Computed values

monoclinic YGaN<sub>2</sub> in P2/m by HSE06 → energy of formation -0.81 eV/atom
trigonal Sc<sub>3</sub>GeTe<sub>2</sub> in P-3m1 by AM05 → density of states within about 0.2 eV of the Fermi level 0.413 states/eV per atom
AuAgSn4 in P4/mmm by WC → density of states within about 0.4 eV of the Fermi level 0.476 states/eV per atom
wurtzite MgSe in P6<sub>3</sub>mc, uniaxial strain ∥ [11-20]: +1.5%, transverse dimensions constant by r²SCAN → mean distance to the nearest neighbour 2.581 Å, shortest distance from Se to its first shell of neighbours 2.581 Å, longest distance from Se to its first shell of neighbours 2.587 Å
tetragonal ordered Sn<sub>0.5</sub>Ge<sub>0.5</sub>O in P4/nmm, uniaxial strain ∥ [100]: +1% by r2SCAN+rVV10 → volume 15.4 Å³/atom
tetragonal Ti<sub>3</sub>Mo<sub>2</sub>Rh in P4/mmm by HSE06 → density of states within about 0.2 eV of the Fermi level 0.744 states/eV per atom
orthorhombic NiCu<sub>3</sub> in Cmmm by LDA → energy of formation 0.00 eV/atom
triclinic Ag<sub>2</sub>TaAsO<sub>6</sub> in P-1, same cell size and shape as Ag<sub>2</sub>VAsO<sub>6</sub> by r²SCAN → mean distance to the nearest neighbour 1.832 Å, mean distance from the Ta site to its 4 nearest neighbours 1.912 Å